DFT results

- hydrogenated amorphous SiCN with 21 atomic percent hydrogen (simulated as Si46N32C26H28), reaction Si-C + H2 → Si-H + H-C of one molecule with one Si-C bond, for one 2.09 Å Si–C bond selected for low transition-state energy, attacked Si coordinated by 2 N and 2 C, leaving C by 1 H and 3 Si, at 101°, 111° and 129° to the breaking bond: PBE0-D3(BJ) on r²SCAN+rVV10 geometries (remark: barely checked against measurements; the glass is a bond-switching model; other bonds change too; this glass's gap and easiest reactions may be those of defects; probably about 0.2 eV too low, to judge by coupled cluster on molecules) transition-state energy (relative to the free gas and the empty glass) 1.40 eV, activation barrier (from the molecule's lowest state beside the bond) 0.74 eV
- amorphous La2Si2O7 network, reaction Si-O + H2 → Si-H + H-O of one molecule with one Si-O bond, local environment of one typical 1.61 Å bond: 4 O around the attacked Si, 1 Si and 2 La around the leaving O, whose remaining bonds make 100° and 143° with that bond: r²SCAN+rVV10 (remark: barely checked against measurements; a learned potential made the glass; probably about 0.2 eV too low, to judge by coupled cluster on molecules; the search is unsure in glasses with a metal; the attacked bond doesn't fully break) transition-state energy (relative to the free gas and the empty glass) 2.43 eV
- amorphous silicon nitride with excess silicon and 13 at.% incorporated H (SiN:H, simulated as Si52N56H16), reaction Si-H + NH3 → Si-NH2 + H2 of one molecule with one Si-H bond, at one 1.48 Å bond picked as typical, with the attacked Si bonded to H at 1.48, N at 1.75, N at 1.76 and Si at 2.25 Å, and the leaving H to 1 Si: rev-vdW-DF2 on r²SCAN+rVV10 geometries (remark: barely checked against measurements; the glass is a bond-switching model; probably about 0.2 eV too low, to judge by coupled cluster on molecules) transition-state energy (relative to the free gas and the empty glass) 1.36 eV, activation barrier (from the molecule's lowest state beside the bond) 1.68 eV
- organosilicate glass (SiCOH) with one methyl group to three Si (modelled as Si30C10O55H30), reaction Si-CH3 + CH3OH → Si-OCH3 + CH4 of one molecule with one Si-CH3 bond, at one 1.84 Å bond picked for a low transition state, with the attacked Si bonded to 3 O and 1 C, and the leaving C to 3 H and 1 Si at angles of 110°, 111° and 112° to the bond: PBE0-D3(BJ) on r²SCAN+rVV10 geometries (remark: barely checked against measurements; the glass is a bond-switching model; probably about 0.2 eV too low, to judge by coupled cluster on molecules) transition-state energy (relative to the free gas and the empty glass) 1.35 eV, activation barrier (from the molecule's lowest state beside the bond) 1.84 eV
- non-crystalline Si3N4 with surface concentrations [NH2] = 4.3 nm⁻² and [NH] = 4.3 nm⁻², etch step (*N)2(*NH)SiF + HF(g) + HF(g) → (*N)(*NH)SiF2 + *NH + HF(g) (HF breaking the Si-N back bond (to *N), with a second HF as the proton's relay), Si center, neighbors before reaction F (1.61 Å), N (1.70 Å), N (1.78 Å) and N (1.82 Å), scission of the 1.78 Å bond, 1.16 nm² cell: rev-vdW-DF2//r²SCAN+rVV10 (remark: r2SCAN+rVV10 missed its lab check on barriers; a higher saddle may lie on the way; its edge-sharing tetrahedra may be unusually reactive; one patch of a glass that a learned potential made; one site of one small amorphous model; the surface is metastable, as it has a lower form) transition-state energy (relative to the separated reactants) -0.14 eV, reverse barrier (from the adsorbed products) 1.48 eV
- amorphous As2Se3 network, reaction Se-Se + HCl → Se-Cl + H-Se of one molecule with one Se-Se bond, at one 2.35 Å bond picked for a low transition state and for a low product, with the attacked Se bonded to 1 Se and 1 As, and the leaving Se to 1 Se and 1 As at an angle of 92° to the bond: r²SCAN+rVV10 (remark: barely checked against measurements; a learned potential made the glass; probably about 0.2 eV too low, to judge by coupled cluster on molecules; the highest of 2 saddles) transition-state energy (relative to the free gas and the empty glass) 0.68 eV, activation barrier (from the molecule's lowest state beside the bond) 0.56 eV
- amorphous GeO2, reaction Ge-O + HCl → Ge-Cl + H-O of one molecule with one Ge-O bond, at one 1.74 Å bond picked as typical, with the attacked Ge bonded to 4 O, and the leaving O to 2 Ge at an angle of 127° to the bond: rev-vdW-DF2 on r²SCAN+rVV10 geometries (remark: barely checked against measurements; a learned potential made the glass; other bonds change too; probably about 0.2 eV too low, to judge by coupled cluster on molecules; the attacked bond doesn't fully break; a higher saddle may lie on the way) transition-state energy (relative to the free gas and the empty glass) 0.66 eV, activation barrier (from the molecule's lowest state beside the bond) 1.05 eV
- porous organosilica glass (SiCOH) with Me/Si = 2/3 (simulation cell: Si27C18O45H54), reaction Si-O + H2S → Si-SH + H-O of one molecule with one Si-O bond, attack on Si bonded to 4 O, cleaving one typical 1.61 Å bond to O that bridges 2 Si at 149°: r²SCAN on r²SCAN+rVV10 geometries (remark: barely checked against measurements; the glass is a bond-switching model; probably about 0.2 eV too low, to judge by coupled cluster on molecules) transition-state energy (relative to the free gas and the empty glass) 2.12 eV, activation barrier (from the molecule's lowest state beside the bond) 2.32 eV
- amorphous SiO_x (x = 1.75) in a supercell of composition Si40O70, reaction Si-Si + H2 → Si-H + H-Si of one molecule with one Si-Si bond, at one 2.33 Å bond picked for a low transition state and as typical, with the attacked Si bonded to 3 O and 1 Si, and the leaving Si to 2 O and 2 Si at angles of 103°, 113° and 114° to the bond: r²SCAN+rVV10 (remark: barely checked against measurements; the glass is a bond-switching model; other bonds change too; probably about 0.2 eV too low, to judge by coupled cluster on molecules) transition-state energy (relative to the free gas and the empty glass) 2.26 eV, activation barrier (from the molecule's lowest state beside the bond) 2.36 eV
- amorphous Zn2SiO4 network, reaction Zn-O + HF → Zn-F + H-O of one molecule with one Zn-O bond, attack at the Zn of one ZnO4 unit, on a typical 1.95 Å bond whose leaving O is linked to 1 Si and 2 Zn at 109° and 135° to it: rev-vdW-DF2 on r²SCAN+rVV10 geometries (remark: barely checked against measurements; a learned potential made the glass; other bonds change too; probably about 0.2 eV too low, to judge by coupled cluster on molecules; the search is unsure in glasses with a metal; the attacked bond doesn't fully break; a higher saddle may lie on the way) transition-state energy (relative to the free gas and the empty glass) 0.87 eV
- (010)-oriented β-Ga2O3 with a hydroxylated surface, 5.8 terminal and 5.8 bridge-bonded OH per nm², reaction O-H* + In(NMe2)3 → O-In(NMe2)2* + HNMe2 (first ligand exchange), slab model with a 1.37 nm² lateral cell: HSE06-D3(BJ)//r²SCAN+rVV10 (remark: r2SCAN+rVV10 missed its lab check on barriers; a barrierless path may exist) transition-state energy (relative to the separated reactants) -1.80 eV, reverse barrier (from the adsorbed products) 0.02 eV
- amorphous Hf2Si2O5N2 network, reaction Si-O + H2 → Si-H + H-O of one molecule with one Si-O bond, 3-bond average, typical sites: r²SCAN on r²SCAN+rVV10 geometries (remark: barely checked against measurements; a learned potential made the glass; probably about 0.2 eV too low, to judge by coupled cluster on molecules; the search is unsure in glasses with a metal; at some sites the attacked bond doesn't fully break; the search may have missed a lower form; at some sites a higher saddle may lie on the way) transition-state energy (relative to the free gas and the empty glass) 2.71 eV, activation barrier (from the molecule's lowest state beside the bond) 2.45 eV
- amorphous WO3 network, reaction W-O + H2 → W-H + H-O of one molecule with one W-O bond, attack on W bonded to 5 O, cleaving one typical 2.02 Å bond to O that bridges 2 W at 170°: r²SCAN+rVV10 (remark: barely checked against measurements; a learned potential made the glass; its cells are open ones, with large voids; probably about 0.2 eV too low, to judge by coupled cluster on molecules; the search is unsure in glasses with a metal; reducing the cations instead may be far more favourable; the attacked bond doesn't fully break) transition-state energy (relative to the free gas and the empty glass) 1.79 eV, activation barrier (from the molecule's lowest state beside the bond) 1.91 eV
- B-doped silica glass with B/Si = 4/15 (simulated as Si30B8O72), reaction Si-O + HCl → Si-Cl + H-O of one molecule with one Si-O bond, one site selected for low TS energy, d(Si–O) = 1.62 Å, ∠Si–O–B = 136°, attacked Si with 4 O neighbors, leaving O with 1 B and 1 Si: r²SCAN+rVV10 (remark: barely checked against measurements; the glass is a bond-switching model; probably about 0.2 eV too low, to judge by coupled cluster on molecules) transition-state energy (relative to the free gas and the empty glass) 0.75 eV, activation barrier (from the molecule's lowest state beside the bond) 1.09 eV
- amorphous GeS2 network, reaction Ge-S + HBr → Ge-Br + H-S of one molecule with one Ge-S bond, 3-bond average, typical sites: r²SCAN on r²SCAN+rVV10 geometries (remark: barely checked against measurements; a learned potential made the glass; probably about 0.2 eV too low, to judge by coupled cluster on molecules) transition-state energy (relative to the free gas and the empty glass) 1.15 eV, activation barrier (from the molecule's lowest state beside the bond) 0.93 eV
- germanium (100)-(2×1) surface whose dimers each carry one OH and one H, with OH always on the same side of the row, etch step (*Ge)2(*GeH)Ge(OH) + HBr(g) → (*Ge)2GeBr(OH) + *GeH2 (HBr breaking the Ge-Ge dimer bond), reacting Ge with initial Ge–O 1.80 Å and Ge–Ge 2.44, 2.45, 2.51 Å, 2.51 Å bond cleaved, 1.28 nm² supercell: rev-vdW-DF2//r²SCAN+rVV10 (remark: r2SCAN+rVV10 missed its lab check on barriers; a higher saddle may lie on the way) transition-state energy (relative to the separated reactants) 0.52 eV, reverse barrier 1.33 eV
- amorphous Y2O3 network, reaction Y-O + NH3 → Y-NH2 + H-O of one molecule with one Y-O bond, lowest-lying among such bonds considered: r²SCAN on r²SCAN+rVV10 geometries (remark: barely checked against measurements; a learned potential made the glass; probably about 0.2 eV too low, to judge by coupled cluster on molecules; the search is unsure in glasses with a metal; the attacked bond doesn't fully break) transition-state energy (relative to the free gas and the empty glass) 0.14 eV
- α-cristobalite SiO2(101) surface with 4.9 single silanols/nm², etch step (*O)3SiCl + HCl(g) + H2O(g) → (*O)2SiCl2 + *OH + H2O(g) (HCl breaking the Si-O back bond, with H2O as the proton's relay), simulation box with 1.63 nm² in-plane area: HSE06-D3(BJ)//r²SCAN+rVV10 (remark: r2SCAN+rVV10 missed its lab check on barriers; a higher saddle may lie on the way; a lower path may exist) transition-state energy (relative to the separated reactants) 0.91 eV, reverse barrier (from the adsorbed products) 0.35 eV
- Si(111) with one H on each top Si atom, etch step (*Si)GeBr3 + Br(g) → *Si• + GeBr4(g) (Br• breaking the last Ge-Si back bond, from the Ge side), periodic surface cell, 1.15 nm² in area: HSE06-D3(BJ)//r²SCAN+rVV10 with a ωB97M-V cluster correction (remark: r2SCAN+rVV10 missed its lab check on barriers; a barrierless path may exist; its electronic state is in doubt; semilocal DFT tends to lower or remove radicals' barriers; without the halogen atom's spin-orbit coupling) transition-state energy (relative to the separated reactants) 0.55 eV
- non-crystalline SiO2 with 1 mol of OH per 6 mol of Si (simulation cell Si36O75H6), reaction Si-O + CH3OH → Si-OCH3 + H-O of one molecule with one Si-O bond, 3-bond average, typical sites: rev-vdW-DF2 on r²SCAN+rVV10 geometries (remark: barely checked against measurements; the glass is a bond-switching model; probably about 0.2 eV too low, to judge by coupled cluster on molecules; at some sites it includes a lasting rearrangement of the glass; at some sites a higher saddle may lie on the way) transition-state energy (relative to the free gas and the empty glass) 1.58 eV
- amorphous Si2N2O network, reaction Si-O + CH3OH → Si-OCH3 + H-O of one molecule with one Si-O bond, single reaction site chosen for low ETS and low E_product, 1.63 Å bond, first shell of attacked Si: 3 O and 1 N, of leaving O: 2 Si, θ(Si–O–Si) = 120°: r²SCAN on r²SCAN+rVV10 geometries (remark: barely checked against measurements; a learned potential made the glass; probably about 0.2 eV too low, to judge by coupled cluster on molecules; the attacked bond doesn't fully break) transition-state energy (relative to the free gas and the empty glass) 0.83 eV, activation barrier (from the molecule's lowest state beside the bond) 1.02 eV
- organosilicate glass (SiCOH) with one methyl group to each Si (modelled as Si22C22O33H66), reaction Si-CH3 + HBr → Si-Br + CH4 of one molecule with one Si-CH3 bond, at one 1.85 Å bond picked for a low product, with the attacked Si bonded to 2 O and 2 C, and the leaving C to 3 H and 1 Si at angles of 111°, 111° and 112° to the bond: r²SCAN+rVV10 (remark: barely checked against measurements; the glass is a bond-switching model; probably about 0.2 eV too low, to judge by coupled cluster on molecules) transition-state energy (relative to the free gas and the empty glass) 1.05 eV, activation barrier (from the molecule's lowest state beside the bond) 1.37 eV
- amorphous Nb2O5 network, reaction Nb-O + NH3 → Nb-NH2 + H-O of one molecule with one Nb-O bond, for one 1.84 Å Nb–O bond chosen for its low-energy transition state, attacked Nb coordinated by 5 O, leaving O by 2 Nb, Nb–O–Nb angle 132°: r²SCAN on r²SCAN+rVV10 geometries (remark: barely checked against measurements; a learned potential made the glass; other bonds change too; probably about 0.2 eV too low, to judge by coupled cluster on molecules; the search is unsure in glasses with a metal) transition-state energy (relative to the free gas and the empty glass) 0.07 eV, activation barrier (from the molecule's lowest state beside the bond) 1.20 eV
- amorphous La2Hf2O7 network, reaction La-O + NH3 → La-NH2 + H-O of one molecule with one La-O bond, site: one bond selected for low TS energy, length: 2.43 Å, attacked La neighbours: 5 O, leaving O neighbours: 1 Hf + 2 La, angles to the bond at O: 118°, 129°: PBE0-D3(BJ) on r²SCAN+rVV10 geometries (remark: barely checked against measurements; a learned potential made the glass; other bonds change too; probably about 0.2 eV too low, to judge by coupled cluster on molecules; the search is unsure in glasses with a metal; the attacked bond doesn't fully break) transition-state energy (relative to the free gas and the empty glass) 0.11 eV, activation barrier (from the molecule's lowest state beside the bond) 0.26 eV